Computed values

reaction Mo((CH3)3CN)2(N(CH3)2)2* → Mo((CH3)3CN)2(CH3NCH2)(N(CH3)2)* + H* on Mo(110) precovered with 1.1 (CH3)3CN per nm², lateral cell area: 1.75 nm² by r2SCAN+rVV10//rev-vdW-DF2 (remark: the same calculation in rev-vdW-DF2 missed its lab check on clean surfaces' barriers; an adsorbed state may be short-lived) => activation barrier from the adsorbed reactant 0.42 eV
amorphous phase of In-Ga-Zn-O with 3:1:2 cation stoichiometry, O atom (bonded to 2 In, 1 Ga and 1 Zn at 1.85 to 2.31 Å), undefected host, quenched structure no. 2 by HSE06 on r2SCAN geometries (remark: such values missed their lab check; a learned potential made the glass) => quadrupole coupling C_Q of ¹⁷O 2.56 MHz
surface reaction CH3N(CH3)CHCHN(CH3)CH3(ads) + O(ads) → CH3N(CH3)CHCN(CH3)CH3(ads) + OH(ads) on Co(0001) by rev-vdW-DF2 (remark: this method missed its lab check) => activation barrier from the separately adsorbed reactants 0.93 eV
amorphous phase of In-Ga-Zn-O with 2:1:3 cation stoichiometry, In atom (with a share of the trapped electrons; neighbours O at 2.20, 2.28 and 2.34 Å; nearest metal Ga at 3.21 Å; 1.92 Å from the defect) at an O vacancy (charge 0; the missing O was bonded to 2 In, 1 Ga and 1 Zn; nearest metals In at 1.9 Å, In at 2.2 Å, Ga at 2.4 Å, Zn at 3.0 Å and Zn at 3.4 Å) by HSE06 on r2SCAN geometries (remark: such values missed their lab check, which had only other elements; a learned potential made the glass; includes a lasting rearrangement of the glass) => quadrupole coupling C_Q of ¹¹⁵In -296 MHz, field-gradient asymmetry η 0.54
O vacancy near the interface of HfO2/SiO2 on the Si(001) substrate, 0.1 Å into the amorphous HfO2 from interface 2, the first interface of SiO2 with HfO2, total charge +1, reaction: H in the O vacancy → the vacancy + H on a nearby anion by DFT-r2SCAN (remark: one path at one site in one model; the products have a lower arrangement; only H's modes are counted, with one too many at the saddle; not checked against measurements) => zero-point correction to the forward barrier (with hydrogen) -0.021 eV, zero-point correction to the forward barrier (with deuterium) -0.015 eV, zero-point correction to the reverse barrier (with hydrogen) -0.093 eV, zero-point correction to the reverse barrier (with deuterium) -0.066 eV, zero-point correction to the reaction energy (with hydrogen) 0.072 eV, zero-point correction to the reaction energy (with deuterium) 0.051 eV
interstitial O at the Σ5 (310)[001] symmetric tilt grain boundary in CsCl-type NiAl, 3.86 solute atoms per nm² by r2SCAN + Landauer transport (remark: this method missed its lab check on pure metals' clean boundaries; the solute changed the boundary's structure) => specific resistance added to the clean boundary's 0.415 fΩ m², specific resistance 0.990 fΩ m², mean electron reflection probability 49.7 %, Landauer conductance per area 0.5025 ×10¹⁵ S/m²
pristine Cu(100), ordered monolayer of the carboxylic acid C9H18O2 (R-COOH → RCOO* + ½ H2, R = octyl), 3.94 molecules/nm², 1 per cell by rev-vdW-DF2 (remark: this kind of calculation missed its lab check) => monolayer thickness (from the uncoated surface's top atom to the molecules', not counting H) 9.0 Å
a-InGaZnO4, In atom (bonded to 6 O; 3.75 Å from the defect) at an O vacancy (charge 0; the missing O was bonded to 3 In and 1 Ga; nearest metals Ga at 1.8 Å, In at 2.0 Å, In at 2.3 Å, In at 2.6 Å and Ga at 3.6 Å) by DFT-r2SCAN (remark: such values missed their lab check, which had only other elements; a learned potential made the glass; it may ionize in a larger cell) => quadrupole coupling C_Q of ¹¹⁵In 151 MHz, field-gradient asymmetry η 0.36
ZrO2, tetragonal, S.G. P42/nmc, cation sites 3.12% Sr and 3.12% W, unstressed, disorder represented by a single Zr30SrWO64 quasirandom cell by r2SCAN+rVV10 (remark: not checked against measurements) => mean optical permittivity 5.07
organosilica glass (SiCOH) with Si:CH3 = 3:1 (model composition Si30C10O55H30), one He atom by transition-state theory on r2SCAN on r2SCAN+rVV10 geometries (remark: not checked against measurements; the glass is a bond-switching model; uncertain by an order of magnitude or more; a real film may be far more permeable; in some cells the top is approximate, as no saddle converged, or what the saddle joins is unconfirmed) => log10 of the permeability in mol/(m s Pa) (dilute gas, 25 °C, median over 5 cells) -15.6, log10 of the permeability in mol/(m s Pa) (dilute gas, 200 °C, median over 5 cells) -14.5, log10 of the permeability in mol/(m s Pa) (dilute gas, 400 °C, median over 5 cells) -13.9
reaction TaH2(Cp)* → TaH(Cp)* + H* on N-terminated ε-TaN(10-11) by harmonic transition-state theory on rev-vdW-DF2 (remark: this method missed its lab check on barriers; the barrier may be too low, as DFT didn't follow the whole path) => log10 of the forward rate constant in s⁻¹ (200 °C) 7.4, log10 of the forward rate constant in s⁻¹ (300 °C) 8.5, log10 of the forward rate constant in s⁻¹ (400 °C) 9.2, log10 of the backward rate constant in s⁻¹ (300 °C, per site at unit coverages) 7.9
rock salt ZnO with Mg on 41.7% of the cation sites, stress-free, one quasi-random Zn28Mg20O48 cell by r2SCAN+rVV10 => volume per cation site 18.93 Å³
the gas-phase reaction CH3C(O)OH + Si(O)(OSiH3)3 → CH2C(O)OH + Si(OH)(OSiH3)3, second reactant: a molecular model of a non-bridging oxygen, which is an Si-O radical; surface modeled: silica by transition-state theory with Eckart tunneling on PBE0-D3(BJ)//ωB97X-D3(BJ) (remark: not checked against measurements; overstated, as the saddle lies below the reactants) => log10 of the rate constant in cm³ molecule⁻¹ s⁻¹ (100 °C, high-pressure limit) -14.4, log10 of the rate constant in cm³ molecule⁻¹ s⁻¹ (200 °C, high-pressure limit) -14.9, log10 of the rate constant in cm³ molecule⁻¹ s⁻¹ (300 °C, high-pressure limit) -15.1, log10 of the rate constant in cm³ molecule⁻¹ s⁻¹ (400 °C, high-pressure limit) -15.3
oxygen vacancy (V_O) close to the interface between amorphous Al2O3 and amorphous InGaZnO4, 1.2 Å into the amorphous Al2O3 from interface 1, total charge +2, reaction: H in the O vacancy + H on a nearby anion → the vacancy + H2 by HISS (remark: one path at one site in one model; may include a change elsewhere in the stack; not checked against measurements) => forward barrier 1.29 eV, reverse barrier 0.14 eV, reaction energy (final less initial state) 1.15 eV
bare β-Ga2O3(010), reaction HfCl4 → HfCl3* + Cl* (dissociative adsorption), 1.37 nm² cell by RPBE//r2SCAN+rVV10 (remark: not checked against measurements) => adsorption energy before reaction (negative if bound) -1.83 eV, reaction energy (from the separated reactants to the product) -2.05 eV, reaction energy (from the separated reactants to the product, at the best site found) -2.50 eV
an O vacancy in amorphous In-Ga oxide (In:Ga = 2:1), 180-atom sample no. 6, Fermi level at the conduction band minimum, against ½O2 by DFT-HSE06 (remark: a learned potential made the glass; not checked against measurements; corrected for the glass's own relaxation) => lowest formation energy plus long-range migration barrier (charge +2) 3.04 eV
α-AlF3 (R-3c), substitutional silicon impurity at the fluorine site by G₀W₀@r2SCAN + r2SCAN relaxation energies (remark: an unsure finite-size correction; the host's gap may be too narrow; not converged with the cell's size; not checked against measurements) => transition level above valence band (+3/+2) 6.56 eV, transition level above valence band (+2/+1) 6.71 eV, transition level above valence band (-2/-3) 12.30 eV
a (001) superlattice of anatase TiO2 and SiO2, 1 and 1 cation planes in turn, stress-free, space group I-4m2, the ideal anatase cell's axes a ≤ b by DFT (LDA) (remark: the same calculation in r2SCAN+rVV10 missed its lab check) => soft-mode frequency along a 395 cm-1, soft-mode frequency along b 395 cm-1, soft-mode frequency along c 473 cm-1, soft-mode share of the ionic permittivity along a 0.21, soft-mode share of the ionic permittivity along b 0.21, soft-mode share of the ionic permittivity along c 0.62
amorphous Al2O3 on amorphous In3GaZn2O8, O atom (bonded to 1 H at 1.00 Å, 1 Ga at 1.87 Å and 1 Zn at 1.97 Å; bonded to the added H; 2.5 Å into the amorphous In3GaZn2O8 from the interface) at an O vacancy with added 2 H (charge +4; 0.3 Å into the amorphous In3GaZn2O8 from the interface) in a stack by HSE06 ΔSCF (remark: atoms' shifts narrowly missed their lab check; one small model of the interface; includes a wider rearrangement of the stack; the passivant doesn't stay bonded at the defect; a lower structure may be missing) => core-level O 1s binding-energy shift (relative to the same atom without the defect) 2.02 eV
gas-phase reaction Cu(iPr-fmd) → Cu + iPr-fmd, iPr-fmd: N,N'-diisopropylformamidinato by a collision-limit estimate on ωB97M(2)//PBE0-D3(BJ) (remark: not checked against measurements) => log10 of an upper bound on the high-pressure rate constant in s⁻¹ (200 °C) -13.8, log10 of an upper bound on the high-pressure rate constant in s⁻¹ (300 °C) -8.4, log10 of an upper bound on the high-pressure rate constant in s⁻¹ (400 °C) -4.6
amorphous phase of In-Ga-Zn-O with 2:1:1 cation stoichiometry, Ga atom (bonded to 4 O; 2.53 Å from the defect) at interstitial H (charge -1; as a hydroxyl; nearest metals Ga at 2.5 Å, Ga at 2.6 Å, In at 2.8 Å, Ga at 3.1 Å and Ga at 3.1 Å) by HSE06 on r2SCAN geometries (remark: such values missed their lab check; a learned potential made the glass; it may ionize in a larger cell; metals trap two of the electrons, and in HSE06 such forms are almost never as stable as charge +1; includes a lasting rearrangement of the glass) => quadrupole coupling C_Q of ⁷¹Ga 26.5 MHz
a free-standing (010) film of 6 cation layers cut from monoclinic (P21/c) HfO2, with 2 × (O replaced by NH) on each face per 26 Å² cell by r2SCAN+rVV10 (remark: the same calculation in HSE06 missed its lab check; sensitive to the arrangement of H; the k-mesh can miss a band edge) => ionisation energy (from the bulk band edge, mean of both faces) 5.79 eV
orthorhombic SnCa (Cmcm), r²SCAN geometry, c < a < b setting by DFT-PBEsol => product ρλ of resistivity and mean free path (constant mean free path, along a) 28.0 ×10⁻¹⁶ Ω m², product ρλ of resistivity and mean free path (constant mean free path, along b) 38.8 ×10⁻¹⁶ Ω m², product ρλ of resistivity and mean free path (constant mean free path, along c) 19.1 ×10⁻¹⁶ Ω m², product ρλ of resistivity and mean free path (constant mean free path, from the conductivity's mean over directions) 26.3 ×10⁻¹⁶ Ω m²
initially bare Si(100), with buckled dimers (p(2×2)), then modified (added Cl: 6.8 per nm²), recoil ejection of Cl from the surface, kick along the outward normal to the Cl atom, which has 1 Cl-Si bond to the surface and is outermost, 1.18 nm² cell at 0 K by RPBE on r2SCAN geometries (remark: the same calculation in r2SCAN missed its lab check on differences between elements' cohesive energies) => frozen-atom removal energy (to take neutral Cl far away with every atom frozen) 3.78 eV
pair of neutral Li and Fe atoms in vacuum, lab energies for Fe on stationary Li, classical scattering off the repulsive wall of the lowest electronic state found by scalar-relativistic r2SCAN (remark: not checked against measurements) => nuclear stopping cross section (at 905 eV) 258 eV Å², nuclear stopping cross section (at 2714 eV) 389 eV Å², nuclear stopping cross section (at 9047 eV) 530 eV Å², nuclear stopping cross section (at 27140 eV) 602 eV Å²
the reaction SiClI3* → SiI3* + Cl* on Si-terminated NiSi2(111) by optB88-vdW//rev-vdW-DF2 (remark: the same calculation in rev-vdW-DF2 missed its lab check; a lower path, on which other bonds change too, may exist) => activation barrier from the adsorbed reactant 0.71 eV, energy of the transition state relative to the gas-phase reactant -0.14 eV
CpH/Ru(10-15) by detailed balance with unit sticking on rev-vdW-DF2 (remark: this method missed its lab check on binding energies) => log10 of the desorption rate constant in s⁻¹ (200 °C) -12.0, log10 of the desorption rate constant in s⁻¹ (300 °C) -6.9, log10 of the desorption rate constant in s⁻¹ (400 °C) -3.3
amorphous Ta2O5 with 4.7 OH per nm², reaction [C6H6N]* + Ru(tmm)(CO)3 → [C6H6N]Ru(tmm)(CO)2* + CO (Ru(tmm)(CO)3 = tricarbonyl(trimethylenemethane)ruthenium) at a full inhibitor layer of aniline (bound by aniline + OH* → C6H6N* + H2O; 3.9 per nm²), less one molecule per cell,, 1.27 nm² cell, gas at 10 Pa by transition-state theory on ωB97M-V//r2SCAN+rVV10 (remark: not checked against measurements; from a constrained structure, not a true saddle; one patch of a glass that a learned potential made; the slab has a lower form; with estimated vibrations) => log10 of the rate constant of the reaction from the adsorbed state in s⁻¹ (250 °C) -9.1
gas-phase reaction GeMe3(OMe) → GeHMe3 + HCHO by PBE0-D3(BJ) => magnitude of the transition state's imaginary frequency 521 cm-1, C-H distance in the transition state (breaking bond) 1.295 Å, Ge-O distance in the transition state (breaking bond) 2.311 Å, Ge-H distance in the transition state (forming bond) 1.756 Å
gaseous RuO2Cl2, name: dichlorodioxoruthenium by ωB97M-V//ωB97X-D3(BJ) (remark: not checked against measurements) => adiabatic ionization energy 10.45 eV, adiabatic electron affinity 3.67 eV
wurtzite BeO (P63mc), interstitial magnesium by DD-RSH-CAM (remark: the guest may have taken a host atom's site) => distance from the Mg atom to its nearest neighbour, O (charge 0) 1.88 Å
monoclinic ZrO2 (P21/c), pair made of a substitutional germanium impurity at the zirconium site and interstitial fluorine, O site (3 × Zr, 2.05–2.16 Å), q = -1 by DFT-r2SCAN => Bader charge of O (one atom 3.7 Å from the defect's centre) -1.33 e, Bader charge of O (one atom 3.8 Å from the defect's centre) -1.34 e, Bader charge of Zr (one atom 3.9 Å from the defect's centre) 2.67 e